Simulation summary

barium palladium antimonide (BaPdSb) (#109)
functional: r²SCAN+rVV10
Ba 5d contribution to N(E_F) in states per eV per Ba atom: 0.31
Pd 4d contribution to N(E_F) in states per eV per Pd atom: 0.37
Sb 5s contribution to N(E_F) in states per eV per Sb atom: 0.014
Sb 5p contribution to N(E_F) in states per eV per Sb atom: 0.78

MgIn2 intermetallic (#10)
functional: r²SCAN
In 5s contribution to N(E_F) in states per eV per In atom: 0.13
In 5p contribution to N(E_F) in states per eV per In atom: 0.34

La4Sb2PTe (P2/m)
functional: r²SCAN+rVV10
Te 5p contribution to N(E_F) in states per eV per Te atom: 0.048

AgAu4Zn intermetallic (#12)
functional: r²SCAN
Ag 4d contribution to N(E_F) in states per eV per Ag atom: 0.045
Au 5d contribution to N(E_F) in states per eV per Au atom: 0.079
Zn 3d contribution to N(E_F) in states per eV per Zn atom: 0.005

calcium manganese indium oxide (CaMnIn4O8) (#160)
functional: r²SCAN+U
Ca 3d contribution to N(E_F) in states per eV per Ca atom: 0.006
Mn 3d contribution to N(E_F) in states per eV per Mn atom: 0.25
In 5s contribution to N(E_F) in states per eV per In atom: 0.004
In 5p contribution to N(E_F) in states per eV per In atom: 0.002
O 2p contribution to N(E_F) in states per eV per O atom: 0.031

ScZrAl2 intermetallic (#38)
functional: r²SCAN
Sc 3d contribution to N(E_F) in states per eV per Sc atom: 1.00
Zr 4d contribution to N(E_F) in states per eV per Zr atom: 1.13
Al 3p contribution to N(E_F) in states per eV per Al atom: 0.23

Ca2PdSi2 (P4/mbm)
functional: r²SCAN
Ca 3d contribution to N(E_F) in states per eV per Ca atom: 0.22
Pd 4d contribution to N(E_F) in states per eV per Pd atom: 0.17
Si 3p contribution to N(E_F) in states per eV per Si atom: 0.18

titanium chromium silicide (Ti4Cr2Si5) (#72)
functional: r²SCAN
Ti 3d contribution to N(E_F) in states per eV per Ti atom: 0.76
Cr 3d contribution to N(E_F) in states per eV per Cr atom: 0.90
Si 3p contribution to N(E_F) in states per eV per Si atom: 0.088

VRh intermetallic (#65)
functional: r²SCAN
V 3d contribution to N(E_F) in states per eV per V atom: 0.68
Rh 4d contribution to N(E_F) in states per eV per Rh atom: 0.24

Sc6Mg7 intermetallic (#166)
functional: r²SCAN
Sc 3d contribution to N(E_F) in states per eV per Sc atom: 1.84

Y2CuZn4Al3 intermetallic (#115)
functional: r²SCAN
Y 4d contribution to N(E_F) in states per eV per Y atom: 0.71
Cu 3d contribution to N(E_F) in states per eV per Cu atom: 0.10
Zn 3d contribution to N(E_F) in states per eV per Zn atom: 0.012
Al 3p contribution to N(E_F) in states per eV per Al atom: 0.30

nickel iridium silicide (Ni2IrSi) (#69)
functional: r²SCAN
Ni 3d contribution to N(E_F) in states per eV per Ni atom: 0.68
Ir 5d contribution to N(E_F) in states per eV per Ir atom: 0.66
Si 3p contribution to N(E_F) in states per eV per Si atom: 0.11

scandium magnesium oxide (Sc4MgO) (#15)
functional: r²SCAN
Sc 3d contribution to N(E_F) in states per eV per Sc atom: 1.10
O 2p contribution to N(E_F) in states per eV per O atom: 0.042

Ti2TcRu intermetallic (#225)
functional: r²SCAN
Ti 3d contribution to N(E_F) in states per eV per Ti atom: 0.38
Tc 4d contribution to N(E_F) in states per eV per Tc atom: 0.79
Ru 4d contribution to N(E_F) in states per eV per Ru atom: 0.62

platinum indium germanide (Pt2InGe2) (#12)
functional: r²SCAN
Pt 5d contribution to N(E_F) in states per eV per Pt atom: 0.18
In 5s contribution to N(E_F) in states per eV per In atom: 0.084
In 5p contribution to N(E_F) in states per eV per In atom: 0.22
Ge 4s contribution to N(E_F) in states per eV per Ge atom: 0.043
Ge 4p contribution to N(E_F) in states per eV per Ge atom: 0.15

Ag3ScSb3Se8 (#166)
functional: r²SCAN
Ag 4d contribution to N(E_F) in states per eV per Ag atom: 0.12
Sc 3d contribution to N(E_F) in states per eV per Sc atom: 0.16
Sb 5s contribution to N(E_F) in states per eV per Sb atom: 0.18
Sb 5p contribution to N(E_F) in states per eV per Sb atom: 0.057
Se 4p contribution to N(E_F) in states per eV per Se atom: 0.30